{"formula": "ThCo3", "sg": "Cmcm", "case": "(041) surface", "xc": "r2SCAN", "work function Φ [eV]": 3.41}
{"formula": "V2O3", "sg": "Ibca", "xc": "r²SCAN+U", "theoretical density [g/cm^3]": 4.78, "measured": "V2O3 (R-3c): density 4.87 g/cm³ (293 K)"}